{"formula": "4H-SiC", "sg": "P63mc", "case": "interstitial O, 4H polytype, charge -2, no free-carrier scattering, 1e20 defects/cm³", "xc": "HSE06 (partly with r2SCAN force constants) + T-matrix and Boltzmann transport", "remark": "the same calculation in r2SCAN missed its lab check on dopants that give free carriers; the defect's scattering is probably a little low", "average phonon-defect relaxation rate 1/τ at 2 THz, force-constant change only [ns⁻¹]": 0.18, "average phonon-defect relaxation rate 1/τ at 3 THz, force-constant change only [ns⁻¹]": 0.90, "average phonon-defect relaxation rate 1/τ at 4 THz, force-constant change only [ns⁻¹]": 2.7, "average phonon-defect relaxation rate 1/τ at 6 THz, force-constant change only [ns⁻¹]": 12, "average phonon-defect relaxation rate 1/τ at 8 THz, force-constant change only [ns⁻¹]": 47, "average phonon-defect relaxation rate 1/τ at 12 THz, force-constant change only [ns⁻¹]": 57}